According to r2SCANh, Ta2V4O9 (tantalum vanadium oxide) [C2/c, no. 15] has a ΔH_f of -2.8 eV per atom.
According to DFT-PBEsol, C2SY3 [P6_3/mmc, no. 194] has a ΔH_f of -0.9 eV per atom.
According to DFT (r2SCAN), GeSbScTe4 [Pnma, no. 62] has a ΔH_f of -0.6 eV per atom.
According to DFT (r2SCAN), KCaI3 (potassium calcium iodide) [R3c, no. 161] has a ΔH_f of -1.8 eV per atom.
According to r2SCAN+rVV10, LiSb2Se4 [Fd-3m, no. 227] has a ΔH_f of -0.5 eV per atom.
At the r2SCAN+rVV10 level, CLa2N2Ru [Immm, no. 71] shows a ΔH_f of -0.8 eV per atom.
At the DFT (r2SCAN) level, In2SSi [P3m1, no. 156] shows a ΔH_f of -0.2 eV per atom.
According to DFT (r2SCAN), BBe2O6Ta [Ibam, no. 72] has a ΔH_f of -2.8 eV per atom.